Computed values

We ran GGA-PBEsol on the Mn$_2$SrP$_2$(11$\bar{2}$0) surface [P$\bar{3}$m1, #164] (7.5 Å thin film) and found that its total magnetic moment per atom is 0.85 μ_B/atom.

When the γ′-Co$_3$Ti(111) surface (10.2 Å thin film) is calculated with GGA-PBE, the total magnetic moment per atom is 0.71 μ_B/atom.